Simulation summary

With rev-vdW-DF2//r2SCAN+rVV10, we obtain for the reaction O-SiMe2(NMe2)* + NH2 → O-SiMe(NMe2)(CH2)* + NH3 (hydrogen abstraction by a radical; following O-H* + SiMe2(NMe2)2 → O-SiMe2(NMe2)* + HNMe2; the grafted Si is bonded to one O of the surface) on silanol-terminated SiO2(101) in the α-cristobalite structure, αOH = 4.9 OH/nm² (single silanols only) (in-plane supercell area 1.63 nm²) (remark: not checked against measurements) a binding energy before reaction (negative if bound) of -0.20 eV, a reaction energy after desorption of the gaseous product, relative to the separated reactants of -0.32 eV, an energy change from separated reactants to products still adsorbed on the surface of -0.45 eV and an energy required to desorb the gaseous product of 0.12 eV.

Calculations on the etch step (*Si)(*SiH)2SiH + H2O(g) → (*Si)(*SiH)SiH(OH) + *SiH2 (H2O breaking the Si-Si chain bond) on Si(110), with one H on each top Si atom (1.25 nm² cell) with HSE06-D3(BJ)//r2SCAN+rVV10 with a CCSD(T) cluster correction (remark: not checked against measurements) yield a binding energy of the reactant to the surface (negative if bound) of -0.11 eV and an energy of reaction (infinitely separated reactants to product) of 0.23 eV.

Calculations on the reaction Si3H8(g) + H* → SiH3* + Si2H6(g) (exchange with a surface group; the molecule's Si atom gives one of its own H atoms to the leaving group, and takes the surface's) at a surface Ge atom next to Ge on Si(001)-(2×1)-H surface (in-plane supercell area 2.36 nm²) with RPBE//r2SCAN+rVV10 (remark: not checked against measurements) yield a binding energy before reaction (negative if bound) of 0.45 eV, a reaction energy after desorption of the gaseous product, relative to the separated reactants of -0.19 eV, an energy change from separated reactants to products still adsorbed on the surface of 0.05 eV and an energy required to desorb the gaseous product of -0.23 eV.